Calculated properties

| compound | symmetry | method | theoretical minimum vertical band gap [eV] |
|---|---|---|---|
| Ag2Ga2SSe3 | C2 | DFT (PBEsol) | 0.459 |